Calculated properties

Crystal; Symmetry; System; Theory; Remark; Result
reaction Ni(Me-amd)2* → Ni(CH3NC(CH3)NCH2)(Me-amd)* + H* on Al/Ni-terminated NiAl(110) precovered with 21.9 Ni per nm²; -; 1.64 nm² cell, Me-amd: N,N'-dimethylacetamidinate; harmonic transition-state theory on r²SCAN+rVV10//rev-vdW-DF2; "the same calculation in rev-vdW-DF2 missed its lab check on clean surfaces' barriers; the surface itself rearranges; may include the slab's own magnetism; the program warned about an electronic state; may be too fast, as any rise to the separated fragments isn't counted"; "log10(kf/s⁻¹) at 200 °C 9.4; log10(kf/s⁻¹) at 300 °C 10.1; log10(kf/s⁻¹) at 400 °C 10.7"
Si0.5Ge0.5(100)-(2×1), with one H on each dimer atom; -; "F atom (in F5W; bonded to W; one of 5 alike) of the adsorbed product of the step Si-H* + WF6 → Si-WF5* + HF, coverage 0.82 per nm²"; PBEsol ΔSCF on r²SCAN+rVV10 geometries; "its lab check passed, but had no case like this; one random arrangement of the alloy; the product may have lower forms; less sure, as electrons probably drifted into a level that the hole pulls down"; EB(F 1s) (adsorbate-free surface E_vac = 0, calibrated to one experimental line) 689.69 eV
pristine Pd(111); -; "surface Pd atom (bonded to H and 9 Pd; level with the adsorbate-free surface's top heavy atom; one of 6 alike) beside reacted AsH3 (split into As (on Pd) and 3 × H (on Pd)), coverage 0.95 per nm²"; r²SCAN+rVV10; other products may be lower; "interatomic distance between bonded Pd and H atoms 1.77 Å; minimum Pd–Pd bond length 2.72 Å; longest Pd–Pd bond length 2.79 Å"
SiF adsorbed on the Rh (100) facet; -; -; RPBE//rev-vdW-DF2; the same calculation in rev-vdW-DF2 missed its lab check; formation energy w.r.t. HF(g) + SiH4(g) + H2(g) -3.28 eV
partially F-terminated AlN(0001) (three F to every four top Al atoms); -; Cl atom (bonded to Si, and to Al of the surface) of intact adsorbed SiMe3Cl, coverage 1.00 per nm²; r²SCAN ΔSCF on r²SCAN+rVV10 geometries; "not checked against measurements; the slab has an unscreened polarization field; at best metastable, as a reacted form is lower; a bond of the surface opens"; "Cl 2p3/2 core-electron binding energy (CEBE) shift referenced to Cl attached to Si in an isolated Si(CH3)3Cl molecule 1.33 eV; initial-state part of the Cl 2p3/2 shift (relative to Cl bonded to Si in gaseous SiMe3Cl) 2.74 eV; final-state (screening) part of the Cl 2p3/2 shift (relative to Cl bonded to Si in gaseous SiMe3Cl) -1.41 eV"
polar orthorhombic (Pca21) HfO2 with Ce on 12.5% of the cation sites; -; (111) film at +2% biaxial strain, one quasi-random Hf28Ce4O64 cell, uniform polarization reversal with oxygen crossing the cation planes, through Pbcm; DFT-PBEsol; "the same calculation in r2SCAN+rVV10 missed its lab check; real films switch at far lower fields"; "ideal coercive field from the steepest point of the switching energy profile, forward 17.0 MV/cm; intrinsic switching field from the maximum slope of the energy path, backward 17.1 MV/cm"
β-gallia; -; Be incorporated on the Ga sublattice (Be_{Ga}), charge 0, spin 1/2, on the Ga site with 4 O at a mean 1.84 Å, about Cs symmetry, nucleus: Ga with 6 O at 1.94 to 2.09 Å, 4.19 Å from the atom with the most spin, mean of 2 alike; r²SCAN on HSE06 geometries; -; "⁶⁹Ga nuclear quadrupole coupling eQV_zz/h 9.01 MHz; ∫(ρ↑ − ρ↓) dV over the atom's Voronoi cell 0.000 electrons"
threefold-coordinated Ge atom with one dangling bond and three Ge neighbours, near the interface between Al2O3 and Ge(001); -; 0.7 Å into the Ge from interface 1, the upper (001) face of Ge against Al2O3, total charge 0, reaction: Ge-H + H′2 → Ge-H′ + HH′; DFT-r2SCAN; "one path at one site in one model; an end point may not be fully relaxed; more than one step, with one saddle converged; HSE06 and r2SCAN have different tops; not checked against measurements"; reverse barrier 0.88 eV
amorphous InGaZnO4; -; "O atom (bonded to 1 In, 2 Ga and 1 Zn; 2.59 Å from the defect) at an O vacancy holding one H (charge -1; as H on metal; the missing O was bonded to 2 Ga and 1 Zn; nearest metals Ga at 1.5 Å, Ga at 1.5 Å, Zn at 2.0 Å, Zn at 3.8 Å and In at 3.8 Å)"; HSE06 on r²SCAN geometries; "such values missed their lab check; a learned potential made the glass; metals trap two of the electrons, and in HSE06 such forms are almost never as stable as charge +1"; C_Q(¹⁷O) 4.04 MHz
monoclinic Hf0.5Zr0.5O2, space group P21/c, anion-doped with nitrogen (3.12% of anion sites) and containing 1.56% compensating oxygen vacancies; -; clamped to the polar phase's (111) plane at 0% biaxial strain, in its own lowest orientation, one quasi-random Hf16Zr16O61N2 cell; DFT-r2SCAN; "not checked against measurements; the monoclinic phase is strongly distorted"; "mean static k value at fixed strain 25.5; strain-clamped static permittivity along the film normal, long axis at ~55° and twofold axis at ~55° to the normal, normal within its acute angle 21.5; mean high-frequency relative permittivity 4.77; lowest principal static dielectric constant at constant strain 17.1; intermediate principal value of the clamped static dielectric tensor 24.3; highest principal static relative permittivity at constant strain 35.2"
OH/H-terminated GaAs(110) (one OH on each top-layer Ga, one H on each top-layer As); -; "surface O atom (bonded to Ga, and to W of the adsorbate; 0.1 Å below the adsorbate-free surface's top heavy atom) beside the adsorbed product of the step O-H* + WF6 → O-WF5* + HF, coverage 0.74 per nm²"; r²SCAN+rVV10; "the surface is metastable, as it has a lower form; the product may have lower forms"; "interatomic distance between bonded O and Ga atoms 1.89 Å; oxygen–tungsten bond distance to the adsorbate 1.79 Å"
B on Zr's site in amorphous ZrB2; -; mean over sites; DFT-r2SCAN; "not checked against measurements; a learned potential made the glass; some hops differ from the host atom's; some hops don't start from their lowest state; sites were chosen for an easy hop of the host's atom"; "energy gained on bringing a Zr vacancy from far away to a neighbouring site -0.16 eV; ΔQ relative to Zr self-diffusion (ΔEm − Eb, vacancy mechanism, Eb > 0 for attraction) -0.29 eV"
3C-SiC; F-43m; Al on Si's site next to Al on Si's site, 3C polytype, charge -1, spin 1/2, about C2v symmetry, nucleus: C with 4 Si at 1.88 to 1.90 Å, 6.17 Å from the atom with the most spin, mean of 2 alike; DD-PBE0 on HSE06 geometries; -; "isotropic ¹³C hyperfine coupling constant 3.73 MHz; dipolar part of the ¹³C hyperfine interaction, (A∥ − A_iso)/2 2.68 MHz; ∫(ρ↑ − ρ↓) dV over the atom's Voronoi cell 0.023 electrons"
interface-adjacent O vacancy for o-HfO2(100) on a-SiO2; -; 5.9 Å into the amorphous SiO2 from interface 2, at a site bonded to 2 Si; DFT-HSE06; one site in one model; "net spin moment of the cell at charge 0 0.00 μ_B; shortest Si-Si distance across the vacancy in charge state 0 2.42 Å"
amorphous indium-gallium oxide (1:2 In:Ga); -; "O atom (bonded to 1 In and 2 Ga; 2.92 Å from the defect) at an O vacancy (charge +2; the missing O was bonded to 2 In and 2 Ga; nearest metals Ga at 2.3 Å, In at 2.4 Å, Ga at 2.4 Å, In at 2.4 Å and Ga at 3.3 Å)"; HSE06 on r²SCAN geometries; "such values missed their lab check; a learned potential made the glass"; C_Q(¹⁷O) 5.57 MHz
amorphous multicomponent oxide with In, Ga and Zn cations in a mole ratio of 2:2:1; -; "Ga atom (bonded to 4 O; 2.77 Å from the defect) at interstitial H (charge -1; as a hydroxyl; nearest metals In at 2.6 Å, Ga at 2.7 Å, In at 2.8 Å, Ga at 2.8 Å and In at 2.8 Å)"; DFT-r2SCAN; "not checked against measurements; a learned potential made the glass; metals trap two of the electrons, and in HSE06 such forms are almost never as stable as charge +1; includes a lasting rearrangement of the glass; without the cell's charged background, about 0.2 eV higher per unit of positive charge; with the core hole its sign may differ"; "initial-state contribution to the Ga 1s binding energy shift from the average over Ga atoms in the defect-free film 0.10 eV; Ga 1s binding energy shift without final-state effects, relative to the same atom in the absence of the defect 0.02 eV"
bare Ru(0001) surface; -; "band of the in-plane vibration of H bonded to three Ru (the higher in wavenumber of 2 such; one mode per cell) at the reacting site after the step OMe* → H2C=O* + H* (earlier: OMe is adsorbed alone), 1.0 nm² cell"; rev-vdW-DF2; "not checked against measurements; the product may have lower forms"; surface-normal component of the infrared intensity per cell 0.2 km/mol
amorphous Ga-Zn oxide (Ga:Zn = 2:1); -; "Ga atom (bonded to 4 O; 3.48 Å from the defect) at an O vacancy (charge 0; the missing O was bonded to 2 Ga and 1 Zn; nearest metals Ga at 1.2 Å, Ga at 1.5 Å, Zn at 2.7 Å, Ga at 3.5 Å and Zn at 3.6 Å)"; LAK on r²SCAN geometries; "such values missed their lab check; a learned potential made the glass; includes a lasting rearrangement of the glass"; quadrupole interaction constant C_Q of the ⁷¹Ga nucleus 11.2 MHz
amorphous Ta2O5 sandwiched between TiN(001) electrodes with 5.2 additional O atoms/nm²; -; "O atom (bonded to 2 Ta at 1.90 to 2.05 Å with an angle of 130°; 1.8 Å from the defect's centre; 3.2 Å into the amorphous Ta2O5 from the electrode's outer plane) at an O vacancy (1.9 Å into the amorphous Ta2O5 from the electrode's outer plane) in a stack"; PBEsol ΔSCF on r²SCAN geometries; "atoms' shifts narrowly missed their lab check; one small model of the interface; a lower structure may be missing"; "ΔEB(O 1s) relative to the same atom in the defect-free system 0.45 eV; initial-state component of the O 1s CLS vs. the same atom in the defect-free cell 0.38 eV; final-state term of ΔEB(O 1s) relative to the same atom in the defect-free model 0.07 eV"
CCCH(O)O* → CCCHO* + O* on Ir(100); -; -; harmonic transition-state theory on rev-vdW-DF2; this method missed its lab check on barriers; "log10(kf/s⁻¹) at 200 °C 12.0; log10(kf/s⁻¹) at 300 °C 12.3; log10(kf/s⁻¹) at 400 °C 12.5; base-10 logarithm of the per-site reverse rate constant in s⁻¹ at 300 °C and unit coverages 4.4"
H_i at the Si3N4/Al0.25Ga0.75N interface for both polarities of Al0.25Ga0.75N; -; 5.7 Å into the amorphous Si3N4 from interface 2, the N face, (000-1), of Al0.25Ga0.75N against Si3N4, bonded to 1 N at charge +1, bonded to 1 Si at charge -1; HISS; "one site in one model; one charge is only metastable; its rebonding leaves an atom further out short of a bond; the H stays a proton, with its electrons on the stack's own atoms; the same calculation in HSE06 missed its lab check"; E(+1/0) − EV, with EV of Al0.25Ga0.75N 4.97 eV
IrAl; Pm-3m; Br in an interstitial position (Br_{i}), most stable site, Br taken from HBr with release of H2; RPBE on rescaled r²SCAN geometries; "not checked against measurements; the real crystal is probably full of vacancies, unlike this ideal one; the small cell strains the interstitial, raising its energy"; "solution energy without ZPE correction 10.67 eV; dissolution energy with r2SCAN zero-point correction 10.69 eV"
near-interfacial interstitial C in a stack of nitrided SiO2 on the polar faces of 4H-SiC; -; 5.6 Å into the amorphous SiO2 from interface 1, the Si face, (0001), of 4H-SiC against nitrided SiO2, bonded to 1 O + 1 Si at charge +2, bonded to 1 O + 2 Si at charge -1; DFT-r2SCAN; "one site in one model; includes a wider rearrangement of the stack; the same calculation in HSE06 missed its lab check"; spacing of the (q/q−1) and (q+1/q) charge transition levels, U_eff = ε(q/q−1) − ε(q+1/q), at q = 0 2.84 eV
cubic aluminium phosphide; -; vanadium incorporated on the Al sublattice; DFT-HSE06; "less sure for a partly filled d or f shell; this method missed its lab check"; "(−1/0) defect level above the top of the valence band 2.05 eV; (−1/0) defect level below the bottom of the conduction band 0.23 eV"
amorphous multicomponent oxide with In, Ga and Zn cations in a mole ratio of 1:3:2; -; O atom (bonded to 1 In, 2 Ga and 1 Zn at 1.98 to 2.23 Å), defect-free, quenched sample 8; r²SCAN with semicore states; "such values missed their lab check; a learned potential made the glass"; C_Q(¹⁷O) 2.28 MHz
hydroxylated α-Al2O3 (0001) facet with bridge-bonded OH at a surface concentration of 15.3/nm²; -; "O atom (in a molecule with no bond to the surface; bonded to H and P; donating an H bond to O; one of 2 alike) of intact adsorbed BuPO3H2, coverage 0.73 per nm²"; PBEsol ΔSCF on r²SCAN+rVV10 geometries; not checked against measurements; core-level O 1s binding-energy shift (relative to O bonded to H and P in gaseous BuPO3H2) -2.74 eV
Ti_Mo defect in freestanding single-layer 2H-MoS2 at +4% biaxial strain; -; -; r²SCAN+rVV10 + SOC; such values missed their lab check; "(−1/0) defect level above the top of the valence band 0.51 eV; (−1/0) defect level below the bottom of the conduction band 0.36 eV; vacuum-referenced (0/-1) charge transition level -5.38 eV; (−2/−1) defect level above the top of the valence band 1.41 eV; (−2/−1) defect level below the bottom of the conduction band -0.53 eV; vacuum-referenced (-1/-2) charge transition level -4.49 eV"
amorphous In-Ga-Zn oxide (In:Ga:Zn = 2:3:1); -; "Ga atom (with a share of the trapped electrons; neighbours O at 1.86, 1.88 and 1.89 Å; nearest metal Zn at 2.45 Å; 1.65 Å from the defect) at an O vacancy (charge 0; the missing O was bonded to 2 In, 1 Ga and 1 Zn; nearest metals Zn at 1.6 Å, Ga at 1.7 Å, In at 2.4 Å, In at 2.6 Å and In at 3.5 Å)"; LAK ΔSCF on r²SCAN geometries; "not checked against measurements; a learned potential made the glass"; Ga 2p chemical shift in binding energy, referenced to the average of all Ga sites in the defect-free film -0.70 eV
hexagonal Laves phase YOs2; -; -; DFT-r2SCAN; "not checked against measurements; the lattice has imaginary phonons at 295 K in one or more functionals"; "SF, summed over both spins 29.1 Å⁻²; Fermi velocity averaged over the Fermi surface 3.53 ×10⁵ m/s; electronic density of states at the Fermi energy, N(EF) 1.07 states/(eV atom)"
the aqueous cleavage of the B-N bond of B(NH2)2-NHB(NH2)2 (a cluster model of boron nitride) by acid hydrolysis with H3O⁺; -; 3 further explicit waters, etchant at 1 mol/L, associative path; r²SCAN-D4/SMD//B3LYP-D4; "this method missed its lab check; in ωB97M-V/SMD it lies below a neighboring minimum, so is no barrier from that side"; "TS4 Gibbs energy ΔG referenced to the separate reactants at 25 °C (transfer of hydrogen) -38.9 kJ mol⁻¹; Gibbs energy change from the isolated reactants to the fifth transition state (H transfer) at 25 °C -42.1 kJ mol⁻¹"
amorphous multicomponent oxide with In, Ga and Zn cations in a mole ratio of 2:1:2; -; "O atom (of a hydroxyl; neighbours Zn at 2.03 Å (which has 5 O), Zn at 2.20 Å (4 O), In at 2.28 Å (5 O); H at 0.968 Å; 0.97 Å from the defect) at interstitial H (charge +1; as a hydroxyl; nearest metals Zn at 2.5 Å, Zn at 2.6 Å, In at 2.8 Å, In at 2.8 Å and In at 3.2 Å), 1 eV broadening, energy scale calibrated to ZnO's measured peak"; r²SCAN with half a core hole; "such values missed their lab check; a learned potential made the glass; includes a lasting rearrangement of the glass"; "O K-edge absorption threshold (taken at a cross-section of 0.25 Mb) 533.22 eV; O K-edge XAS centroid (528–548 eV) 539.97 eV; X-ray absorption peak energy Ep (O K edge, 1st of 3 peaks) 536.5 eV; O K-edge absorption peak energy (2nd of 3 peaks) 539.4 eV; position of the 3rd of 3 oxygen K-edge X-ray absorption peaks 544.6 eV"
SiH3Cl* → SiH2Cl* + H* on Co/Si-terminated CoSi(100) with 1.9 (Cp) per nm² already adsorbed; -; 1.56 nm² cell; harmonic transition-state theory on RPBE//rev-vdW-DF2; it may split as it lands; "log10(kf/s⁻¹) at 200 °C 9.7; log10(kf/s⁻¹) at 300 °C 10.4; log10(kf/s⁻¹) at 400 °C 10.9"